DFT results

Crystal & Space group & System & Functional & Remark & Result \\
\hline
Co2NiSi6 & I4/mmm & -1% uniaxial strain along [110] & PBE & - & density of electronic states g(E) within roughly 0.2 eV on either side of the Fermi level 0.255 states/eV per atom; E_strain 0.563 meV per atom; uniaxial stress σ (positive in tension) -1.340 GPa \\
Ni2GeSi & Pmc21 & - & PBE & - & density of electronic states g(E) within roughly 0.2 eV on either side of the Fermi level 0.302 states/eV per atom \\
CaPb2PSb & P3m1 & on the lattice of CaCd2PSb & LDA & - & density of electronic states g(E) within roughly 0.2 eV on either side of the Fermi level 0.339 states/eV per atom \\
HfSi3C2Ge2 & P3m1 & - & rVV10 & - & density of electronic states g(E) within roughly 0.2 eV on either side of the Fermi level 0.326 states/eV per atom \\
TiNbSi2 & Immm & -0.5% biaxial strain in the (001) plane & optB86b-vdW & - & density of electronic states g(E) within roughly 0.2 eV on either side of the Fermi level 0.487 states/eV per atom; mean Fermi velocity ⟨v_F⟩ 5.405 10⁵ m/s \\
orthorhombic AuCuIn₈ & C222 & - & PBE & doubtful: the k-mesh, or the interpolation on it, may be too coarse & density of electronic states g(E) within roughly 0.2 eV on either side of the Fermi level 0.386 states/eV per atom \\
HfTi3Si2Ge2 & Pm & - & vdW-DF-cx & - & density of electronic states g(E) within roughly 0.2 eV on either side of the Fermi level 0.287 states/eV per atom \\
orthorhombic CoAgCu & Imm2 & at a pressure of 9 GPa & PBEsol & - & density of electronic states g(E) within roughly 0.2 eV on either side of the Fermi level 1.320 states/eV per atom; mean Fermi velocity ⟨v_F⟩ 2.333 10⁵ m/s; spin polarization near E_F -75.68 %; highest spin moment of any atom 1.508 μ_B \\
orthorhombic Mn₂RuCo & Pmmm & - & LDA & - & density of electronic states g(E) within roughly 0.2 eV on either side of the Fermi level 1.714 states/eV per atom; mean Fermi velocity ⟨v_F⟩ 2.459 10⁵ m/s; spin polarization near E_F 4.86 %; highest spin moment of any atom 1.703 μ_B \\
VNi₃Te₈ & - & sheet & LDA & not the ground state & density of electronic states g(E) within roughly 0.2 eV on either side of the Fermi level 0.687 states/eV per atom; spin polarization near E_F 4.65 %; highest spin moment of any atom 0.467 μ_B \\
NaLiAu2 & P4/mmm & at 2 GPa & PBEsol+D3(BJ) & - & density of electronic states g(E) within roughly 0.2 eV on either side of the Fermi level 0.270 states/eV per atom \\
cubic Li₃WBr₆ & Fm3̄m & - & PBE & - & density of electronic states g(E) within roughly 0.2 eV on either side of the Fermi level 0.878 states/eV per atom \\